Computed values

| Compound | System | Functional | Remark | Result |
|---|---|---|---|---|
| glassy Si2N2O | reaction Si-O + NH3 → Si-NH2 + H-O of one molecule with one Si-O bond, one bond chosen as representative, 1.61 Å long, coordination 1 O + 3 N at the attacked Si and 2 Si at the leaving O, angle at that O 163° | r²SCAN+rVV10 | a learned potential made the glass; other bonds change too | zero-point vibrational energy correction for the pre-reactive complex with respect to the separated molecule and glass 0.18 eV; ZPE correction to the reaction energy (from the gas-phase molecule and pristine glass) 0.15 eV |
| porous carbon-doped oxide (SiCOH) with a methyl-to-silicon ratio of 2:3 (Si27C18O45H54 supercell) | reaction Si-O + HF → Si-F + H-O of one molecule with one Si-O bond, scissile bond of 1.62 Å chosen to give a low-energy transition structure, attacked Si center bearing 3 O and 1 C, departing O 2-fold coordinated by Si with a bond angle of 136° | r²SCAN+rVV10 | the glass is a bond-switching model | zero-point vibrational energy correction for the pre-reactive complex with respect to the separated molecule and glass 0.07 eV; ZPE correction to the reaction energy (from the gas-phase molecule and pristine glass) 0.09 eV |
| a-SiCN:H with 39 at.% H (modeled as Si36N22C28H54) | reaction Si-N + CH3OH → Si-OCH3 + H-N of one molecule with one Si-N bond, N bound to 3 Si is displaced from Si with 2 N and 2 C ligands, at a single representative 1.72 Å bond forming Si–N–Si angles of 113° and 121° | r²SCAN+rVV10 | the glass is a bond-switching model | zero-point vibrational energy correction for the pre-reactive complex with respect to the separated molecule and glass 0.02 eV |
| glassy SiO2 of low density | reaction Si-O + HF → Si-F + H-O of one molecule with one Si-O bond, one bond selected for low ETS, r = 1.62 Å, CN(attacked Si) = 4 O, CN(leaving O) = 2 Si, θ(Si–O–Si) = 129° | r²SCAN+rVV10 | the glass is a bond-switching model | zero-point vibrational energy correction for the pre-reactive complex with respect to the separated molecule and glass 0.06 eV |
| amorphous AlN | reaction Al-N + H2O → Al-OH + H-N of one molecule with one Al-N bond, at one 2.04 Å bond picked for a low transition state, with the attacked Al bonded to 4 N, and the leaving N to 4 Al at angles of 87°, 114° and 116° to the bond | r²SCAN+rVV10 | a learned potential made the glass | zero-point vibrational energy correction for the pre-reactive complex with respect to the separated molecule and glass 0.12 eV; ZPE correction to the TS energy (relative to the gas-phase molecule and the empty glass) 0.09 eV |
| amorphous Si4O5N2 | reaction Si-N + HF → Si-F + H-N of one molecule with one Si-N bond, at one 1.73 Å bond picked as typical, with the attacked Si bonded to 2 O and 2 N, and the leaving N to 3 Si at angles of 107° and 129° to the bond | r²SCAN+rVV10 | a learned potential made the glass | zero-point vibrational energy correction for the pre-reactive complex with respect to the separated molecule and glass 0.08 eV |
| carbon-bridged OSG (SiCOH) with bridging CH2:O = 1:3 (model Si32C16O48H32) | reaction Si-C + H2 → Si-H + H-C of one molecule with one Si-C bond, attack on Si bonded to 2 O and 2 C, cleaving one typical 1.86 Å bond to C that carries 2 H and 2 Si, at 107°, 110° and 115° to that bond | r²SCAN+rVV10 | the glass is a bond-switching model | zero-point vibrational energy correction for the pre-reactive complex with respect to the separated molecule and glass 0.08 eV; ZPE correction to the reaction energy (from the gas-phase molecule and pristine glass) 0.28 eV |
| glassy HfSiO4 | reaction Hf-O + H2O → Hf-OH + H-O of one molecule with one Hf-O bond, for one 2.1 Å Hf–O bond chosen for its low-energy transition state, attacked Hf coordinated by 5 O, leaving O by 3 Hf, Hf–O–Hf angles 97° and 108° to that bond | r²SCAN+rVV10 | a learned potential made the glass | zero-point vibrational energy correction for the pre-reactive complex with respect to the separated molecule and glass 0.12 eV |